Simulation summary

| Compound | Symmetry | Method | Magnetization M [Bohr magnetons per atom] |
|---|---|---|---|
| CoCu | P3m1 | PBE | 0.82 |